SnPtSeS3, sheet by GGA-PBEsol → ionization potential 5.8 eV
Sn4NiCo in P4/mmm, Ag_Ni defect, substitution level 1/4 by GGA-PBE → substitutional energy 0.8 eV
ReWSe4 in Cm, 2D sheet, 3-layer by PBE+rVV10L → mean density of states in a window of roughly ±0.2 eV centred on E_F 0.382 states/eV per atom
(110)-oriented B2 RuSi surface, 8.2 Å thin film by GGA-PBEsol → mean density of states in a window of roughly ±0.2 eV centred on E_F 0.416 states/eV per atom
diamond-cubic Ge in Fd-3m, N substituting for Ge, 3.12% N by GFN1-xTB (tight binding) → calculated E_gap (HOMO-LUMO) 0.000 eV
(0001)-oriented MnFe2 surface in P-3m1, 17.9 Å thin film by GGA-PBE (remark: not the ground state; doubtful) → net magnetization 0.4 Bohr magnetons per atom
MoAs in P6_3/mmc, P_As defect, 6.25% P doping by GGA-PBEsol → cell parameter a 3.308 Å, lattice parameter c 13.29 Å, average distance from the dopant site to its 6 nearest neighbors 2.444 Å, volume change per atom -0.632 %
NiGe, film with its surfaces parallel to the (100) planes, t ≈ 8 Å, outermost Ge atoms replaced with Si by LDA → workfunction 5.0 eV